Computed values

formula; system; theory; remark; activation barrier from the adsorbed state [eV]; transition-state energy relative to the separated reactants [eV]
dried amorphous SiO2, with strained, exposed Si and 1.4 free OH per nm²; reaction Ge2H6 → Ge2H5* + H* (with the H going to the surface's O, opening one of the surface's Si-O bonds), 1.45 nm² cell; ωB97M-V//r²SCAN+rVV10; "r2SCAN+rVV10 missed its lab check on barriers; one patch of a glass that a learned potential made; the slab has a lower form"; 1.63; 1.04